HSE run on BaNi4Se6 [C2/m, #12] finished: calculated band gap = 0.48 eV